Calculated properties

r²SCAN run on Fe5Pt4Ge (space group P4/m, #83) finished: bulk modulus K = 200 GPa
r²SCAN run on Nb5WOs2 (space group P3_121, #152) finished: E_form = -0.27 eV per atom
r²SCAN run on Ba2Ac5As3S4 (space group I4/mmm, #139) finished: E_form = -2.12 eV per atom
r²SCAN run on Yb6Cu23 (space group Fm-3m, #225) finished: bulk modulus K = 96 GPa
r²SCAN run on LiMnPO4 (space group Cmcm, #63) finished: rigidity modulus = 52 GPa, Young's modulus = 136 GPa
a search for hops corrected in HSE06 (with a learned potential, which alone relaxed some or all structures) run on Lu3Fe5O12 garnet finished: HSE06 migration barrier of interstitial H along the lowest-energy path = 0.47 eV
a learned potential (on structures that it relaxed and DFT didn't) run on Zn11Fe6Ti6O32 (space group R-3m, #166), ion: Li, by: interstitial, directions: 1 finished: lithium interstitial migration energy along the most favorable pathway (machine-learning potential) = 2.54 eV
r2SCAN+rVV10 run on Pd2Se3 (space group P2_1/m, #11), NM calculation finished: E_form = -0.31 eV per atom
r2SCAN+rVV10 run on CaYGaGeO6 (space group Pm, #6), (001)-oriented surface finished: surface energy γ = 1.65 J/m²
r²SCAN run on Mg2Sn3O8 (space group P-1) finished: ε∞ (r2SCAN) = 3.64
r²SCAN run on LuY2CuO6 (space group P-1, #2) finished: volumetric mass density = 6.71 g/cm³, formation energy with respect to competing phases = 25 meV/atom, cohesive energy = 6.41 eV per atom
r²SCAN run on CaBi2O5 (space group Pbca, #61), (011)-oriented surface (remark: may be polar) finished: surface energy γ = 0.82 J/m²
r2SCAN+rVV10 run on Cs2NiAl4Si2 (space group P-3m1, #164) finished: elongation of the Wulff shape = 1, Wulff shape flatness = 3.5, proportion of the equilibrium particle surface occupied by the dominant facet type = 64 %, area-weighted mean surface energy from the Wulff construction = 0.31 J/m², energy of formation for a particle 5 nanometres in size = -0.066 eV per atom, Wulff shape sphericity Ψ = 0.69
r2SCAN+rVV10 run on N3SO2F (space group Cc, #9), (041)-oriented surface finished: surface energy γ = 0.14 J/m²
the study of adsorption in HSE06 (starting from r2SCAN's structures) run on Mg3Cr2F12 (space group P-42_1m, #113), (110)-oriented surface finished: adsorption energy E_ads of CO calculated with the HSE06 hybrid functional = -1.01 eV
r²SCAN run on SrTh2N3 (space group P-3m1, #164) finished: volumetric mass density = 9.17 g/cm³, formation energy with respect to competing phases = 14 meV/atom, cohesive energy = 6.26 eV per atom, electronic density of states at the Fermi level N(EF) = 0.26 per eV per atom
r²SCAN run on NiPt3Si4 (space group Pm) finished: E_form = -0.64 eV per atom
r²SCAN run on W2Pt2C (space group R-3m) finished: bulk modulus K = 297 GPa
r²SCAN run on Sr2Bi2O5 (space group Pnma, #62) finished: volumetric mass density = 6.55 g/cm³, formation energy with respect to competing phases = -26 meV/atom, cohesive energy = 4.61 eV per atom; vs experimental value: Sr2Bi2O5 (phase not stated): density 6.628 g/cm³ (from XRD lattice parameters)
r²SCAN run on MgZr2Ta3C6 (space group P-3m1, #164), (10-14)-oriented surface finished: ΔE_H* (r2SCAN) = -1.09 eV, ΔE_S* (r2SCAN) = -1.36 eV, r2SCAN-calculated ΔΔE_ads(H − S) = 0.27 eV
HSE06 run on TiSi15Se16S16 (space group P1, #1) finished: theoretical band gap including spin-orbit coupling = 2.74 eV
r²SCAN run on NaSc2Ti4Nb4N11 (space group P6_3mc, #186) finished: volumetric mass density = 5.98 g/cm³, formation energy with respect to competing phases = 18 meV/atom, cohesive energy = 6.51 eV per atom, electronic density of states at the Fermi level N(EF) = 0.19 per eV per atom
r2SCAN+rVV10 run on K5Th4Ir12Si12 (space group Cmmm, #65) finished: E_form = -0.85 eV per atom
r²SCAN run on ZrFe4P2 (space group P42/mnm) finished: net spin moment = 1.34 μB/atom